{"compound": "reaction Ru(acac)3* → Ru(acac)2* + acac* on Ru(0001) predosed with 5.7 NH per nm²", "system": "1.59 nm² cell, acac: acetylacetonate", "method": "RPBE//rev-vdW-DF2", "remark": "the barrier may be far too high, as the path may not begin at the reactant's lowest pose; DFT didn't follow the whole path; the reactant is unbound in this method, so this means little", "forward activation barrier from the adsorbed reactant [eV]": 0.99}